Calculated properties

r2SCAN run on SrCoGa5 (space group P4/mmm), Ge substituting for Ga (12-fold site), 1 in 20 finished: density of states within about 0.4 eV of the Fermi level = 0.367 states/eV per atom
PBEsol run on Zr2Mo3Si4 (space group P21/c, no. 14) finished: density of states within about 0.4 eV of the Fermi level = 0.578 states/eV per atom
HSE06 run on HfZrPd2Ge4 (space group P4mm) finished: density of states within about 0.4 eV of the Fermi level = 0.419 states/eV per atom
OFR2 run on PtPd3Ni4Si8 (space group Pm, no. 6) finished: density of states within about 0.4 eV of the Fermi level = 0.273 states/eV per atom